Simulation summary

[OFR2] vanadium tantalum titanium carbide (V3Ta2TiC6) (P4mm): formation energy from the elements = -0.69 eV atom⁻¹
[PBEsol] lithium gallium germanide (LiGa2Ge) (P4/mmm): formation energy from the elements = -0.16 eV atom⁻¹
[vdW-DF] aluminum orthotantalate (AlTaO4) (C2/m) (remark: doubtful: it includes the strain energy of another functional's geometry): formation energy from the elements = -3.12 eV atom⁻¹
[LDA] Ag2PbZrS2Se2 (C2): formation energy from the elements = -0.60 eV atom⁻¹
[HSE06] scandium indium sulfide (ScInS2) (P63/mmc): formation energy from the elements = -1.47 eV atom⁻¹
[MACE-MPA-0 (machine-learned potential)] CaB2SiS6 (P1): formation energy from the elements = -0.77 eV atom⁻¹
[PET-OMat-S (machine-learned potential)] yttrium silver aluminum silicide (Y3AgAl3Si2) (P-62m): formation energy from the elements = -0.63 eV atom⁻¹
[PBEsol] Pt-Cu-Al compound Pt2CuAl (I4/mmm): formation energy from the elements = -0.71 eV atom⁻¹
[OFR2] MgZn2SeTe2 (Imm2) (remark: doubtful: it includes the strain energy of another functional's geometry): formation energy from the elements = -0.73 eV atom⁻¹
[LDA] ScPt2Al3 (P6/mmm): formation energy from the elements = -0.93 eV atom⁻¹
[PET-OMat-S (machine-learned potential)] Hg3MoN4 (Pmn21): formation energy from the elements = 0.55 eV atom⁻¹
[PBEsol] hafnium titanium vanadium nitride (HfTi2VN4) (P3m1): formation energy from the elements = -1.60 eV atom⁻¹
[PBEsol] scandium silver selenide (ScAgSe2) (C2/m): formation energy from the elements = -1.08 eV atom⁻¹
[PBEsol] triclinic La2W2O9: formation energy from the elements = -2.85 eV atom⁻¹ [lab value: formation enthalpy = -3707 kJ/mol]
[PBEsol] Cd4MnSe2Te3 (Imm2) (remark: not the ground state): formation energy from the elements = -0.35 eV atom⁻¹
[PET-OMAD-S (machine-learned potential)] Y-Ag-Ga compound YAgGa (P63/mmc): formation energy from the elements = -0.52 eV atom⁻¹